Simulation summary

Ru4FeIr4 (I4/mmm), (101) surface, 3.4 Å film; PBEsol; mean density of states in a window of roughly ±0.2 eV centred on E_F 1.684 states/eV per atom; degree of spin polarisation around E_F -13.19 %; largest local magnetic moment (spin contribution) 2.712 μ_B
Y3Mn3S8 (R-3m), Fe_Mn (4-fold site), 1 in 6; PBEsol (remark: not the ground state); a 7.613 Å; lattice constant c 18.24 Å; average nearest-neighbor distance at the 4-coordinate dopant site 2.314 Å; ΔV/V (per-atom volumes) -0.695 %
C3NH5Br (P-1), sheet, 2 layers; LDA; electron affinity 3.3 eV
HgZn3Te4 (Pmm2), As_Te (next to 2 Hg and 2 Zn), 1 in 16; HSE06 (remark: doubtful: it includes the strain energy of another functional's geometry); substitution energy 1.5 eV
TaGeSb (P4/nmm), (100) surface, 5.6 Å film; LDA (remark: doubtful: it includes the strain energy of another functional's geometry); surface energy per unit area 1.9 J/m2
La6RhCo2 (P-31m), (11-20) surface, 13.9 Å film; PBEsol; mean density of states in a window of roughly ±0.2 eV centred on E_F 1.104 states/eV per atom
KNa2CrO4 (I-42m), (100) surface, 11.5 Å film; HSE06; net spin moment 0.1 μB/atom
Fe2Pd6Au (Fmmm); MACE-MPA-0 (machine-learned potential); V/N 15 Å³/atom